DFT results

compound; symmetry; measured; functional; result
LaOsIrP2; P4/nmm; -; DFT-r2SCAN; "density 11.39 g/cm³; energy above competing phases 5 meV/atom; cohesive energy 6.20 eV/atom; states at Fermi level 0.30 per eV per atom"
Tb2Pd2Pb; P4/mbm; -; DFT-r2SCAN; "density 10.91 g/cm³; energy above competing phases -43 meV/atom; states at Fermi level 0.53 per eV per atom"
La2Ru2Al3; I2_13; -; DFT-r2SCAN; "density 6.12 g/cm³; energy above competing phases 383 meV/atom; cohesive energy 4.68 eV/atom; states at Fermi level 0.77 per eV per atom"
TlPd2Se3; P-3m1; -; r²SCAN+rVV10; "density 8.04 g/cm³; energy above competing phases -49 meV/atom; cohesive energy 3.67 eV/atom; states at Fermi level 0.04 per eV per atom"
beta-ZrSi; Cmcm; ZrSi (phase not stated): density = 5.65 g/cm³ (X-ray); DFT-PBE; "density 5.59 g/cm³; energy above competing phases -93 meV/atom; cohesive energy 6.32 eV/atom; states at Fermi level 0.26 per eV per atom"
Li3Sr3Si2P2; R3m; -; DFT-r2SCAN; "density 2.99 g/cm³; cohesive energy 3.38 eV/atom; states at Fermi level 0.304 per eV per atom"
NaLiMoO4; Pnma; -; DFT-r2SCAN; "density 3.30 g/cm³; energy above competing phases 60 meV/atom; cohesive energy 5.03 eV/atom"
La2Mg3Al; P4332; -; DFT-r2SCAN; "density 3.95 g/cm³; energy above competing phases 9 meV/atom; cohesive energy 3.01 eV/atom; states at Fermi level 0.90 per eV per atom"
arsenic triselenide; Fd-3m; "As4Se6 (amorphous): density = 4.62 g/cm³ (bulk glass); As4Se6 (phase not stated): cohesive energy = 2.93 eV per atom (heats of formation)"; r²SCAN+rVV10; "density 3.48 g/cm³; energy above competing phases 145 meV/atom; cohesive energy 2.84 eV/atom"
TlSrBr3; Cmcm; -; r²SCAN+rVV10; "density 5.10 g/cm³; energy above competing phases 31 meV/atom; cohesive energy 3.57 eV/atom"
stannite Cu2HgSnS4; -; density = 5.66 g/cm³ (tetragonal, from X-ray cell); DFT-r2SCAN; "density 5.59 g/cm³; energy above competing phases 6 meV/atom; cohesive energy 3.30 eV/atom; states at Fermi level 0.00 per eV per atom"
Tl3NbS4; I-43m; -; r²SCAN+rVV10; "density 6.22 g/cm³; energy above competing phases -38 meV/atom; cohesive energy 4.04 eV/atom"